crystal  symmetry  system  method  remark  result
initially bare β-Si3N4(10-10), then modified (2 N replaced by 3 O: 3.0 per nm²)  -  recoil ejection of Si from the surface, kick along the outward normal to the Si atom, which has 2 Si-N and 2 Si-O bonds to the surface and lies 0.88 Å below the highest atom, 1.32 nm² cell at 0 K, one trajectory after a recoil of 21.42 eV  r2SCAN molecular dynamics  -  restoring force on the silicon atom at t = 4.55 fs 9.68 eV/Å; restoring force on the silicon atom at t = 9.68 fs 1.80 eV/Å; restoring force on the silicon atom at t = 14.29 fs 4.01 eV/Å; restoring force on the silicon atom at t = 20.15 fs 3.74 eV/Å; restoring force on the silicon atom at t = 26.53 fs 5.53 eV/Å; restoring force on the silicon atom at t = 32.64 fs 5.35 eV/Å
hydroxylated α-Al$_2$O$_3$(0001) (15.3 bridging OH/nm²)  -  band of the O-H stretch of weakly hydrogen-bonded OH bonded to two Al (one mode per cell) at the reacting site after the step O-SiMe3* + TiCl4 → O-TiCl3* + SiMe3Cl (earlier: SiMe3(NMe2) binds at O-H and loses NMe2 as HNMe2), 1.4 nm² cell  r2SCAN+rVV10  such values missed their lab check in r2SCAN+rVV10; the product may have lower forms; rough for a hydrogen-bonded group  anharmonicity-corrected wavenumber (Morse model) 3485 cm⁻¹
clean amorphous HfO$_2$ after replacing O with 2 F at 2.5 nm⁻²  -  recoil ejection of HfF from the surface, kick along the outward normal to the group HfF as a whole with ligands that it shared with its neighbours, which has 3 Hf-O, 3 Hf-F and 1 F-Hf bonds to the surface and whose Hf lies 2.83 Å below the highest atom, 1.19 nm² cell at 0 K  r2SCAN+rVV10 on r2SCAN geometries  not checked against measurements; a learned potential made the glass  unrelaxed removal energy of neutral HfF (all atoms fixed) 21.53 eV
clean AlN(10$\bar{1}$0) surface  -  ordered monolayer of the carboxylic acid C8H8O2 (R-COOH → RCOO* + H*, R = benzyl, H* on a surface anion), 2.59 molecules per nm², 2 per cell  rev-vdW-DF2  this kind of calculation missed its lab check; such tilts were far too large  average angle between the molecular tails and the surface normal 85 °
Rh(hfac)(CO)2 adsorbed on Rh(111) precovered with 2.5 CH3 per nm²  -  1.57 nm² cell, hfac: hexafluoroacetylacetonate  rev-vdW-DF2  the search may have missed a lower arrangement of the layer  shortest rhodium-rhodium bond from adsorbate to surface 2.49 Å; shortest C–Rh bond length between adsorbate and surface 1.97 Å; shortest O–Rh bond length between adsorbate and surface 2.36 Å; longest Rh-C bond length in the adsorbate 2.02 Å; longest C-O bond length in the adsorbate 1.35 Å; longest Rh-O bond length in the adsorbate 2.15 Å
α-cristobalite SiO$_2$(101) with a single-silanol density of 4.9 nm⁻²  -  band of the antisymmetric N-C stretch of CH3 bonded to N (mixed with the rock of CH3 bonded to N; the 2nd highest in wavenumber of 3 such; one mode per cell) at the reacting site after the step Hf-O-H* + SiH(NMe2)3 → Hf-O-SiH(NMe2)2* + HNMe2 (earlier: HfCl4 binds at O-H and loses Cl as HCl, then H2O replaces the grafted group's Cl with OH, releasing HCl (three times)), 1.6 nm² cell  r2SCAN+rVV10  the product may have lower forms  d$_{avg}$ of the bonds involved in the stretching mode 1.474 Å; Cartesian spring constant between the bonded atoms along the internuclear axis 18.1 eV/Å²; band composition (share of the assigned motion) 58 %
amorphous InGaZnO4  -  O atom (bonded to 2 In and 1 Ga; to 2 In, 1 Ga and 1 Zn without the defect; 1.91 Å from the defect) at an O vacancy (charge +2; the missing O was bonded to 2 In and 2 Ga; nearest metals In at 2.2 Å, Ga at 2.3 Å, Ga at 2.4 Å, In at 2.7 Å and Ga at 3.3 Å)  LAK on r2SCAN geometries  such values missed their lab check; a learned potential made the glass  oxygen-17 quadrupolar coupling C_Q 3.54 MHz
Ta$_2$Si  I4/mcm, tetragonal  free-standing 0.48 nm diameter [110] nanowire, 10 atoms per repeat, as Ta6Si4  RPBE on rescaled r2SCAN geometries  this method missed its lab check on elements' work functions  work function 3.73 eV
otherwise H-covered Si(110)  -  band of the antisymmetric Ge-H stretch of GeH3 bonded to Si (2 modes per cell) at the reacting site after the step Ge2H6(g) → GeH3* + GeH3* (at two top atoms that face each other across a trough (bare Si and bare Si)), 1.3 nm² cell  DFT-PBEsol  not checked against measurements; the product may have lower forms  integrated IR absorption intensity per cell, polarised along the surface normal 2.2 km/mol
monoclinic ZrO$_2$  P2$_1$/c, monoclinic  point defect Zr$_{i}$, net spin 0 μB at charge +2 and 1 μB at charge +1  DFT-HSE06  a lower electronic state was found; such energies were too low in their lab check  classical (Franck-Condon) emission energy for radiative electron capture at charge +2 0.56 eV; E$_{abs}$ for electron photoemission to the conduction band from q = +1 (vertical) 2.00 eV
amorphous Ga-Zn-O with Ga:Zn = 5:1  -  O atom (bonded to 3 Ga; 3.00 Å from the defect) at interstitial H (charge -1; as a hydroxyl; nearest metals Ga at 2.5 Å, Zn at 2.6 Å, Ga at 2.7 Å, Zn at 2.8 Å and Ga at 3.0 Å)  DFT-r2SCAN  such values missed their lab check; a learned potential made the glass; metals trap two of the electrons  oxygen-17 quadrupolar coupling C_Q 5.37 MHz; asymmetry η$_Q$ of the quadrupole coupling tensor 0.26
bare Al(111) surface  -  surface Al atom (bonded to 9 Al, and to O of the adsorbate; 0.1 Å above the adsorbate-free surface's top heavy atom) beside reacted RuO4 (split into O3Ru (on Al) and O (on Al)), coverage 0.91 per nm²  r2SCAN+rVV10  other products may be lower  shortest Al-Al bond distance 2.81 Å; Al-Al bond length (max) 2.88 Å; Al(surface)-O(adsorbate) bond distance 1.87 Å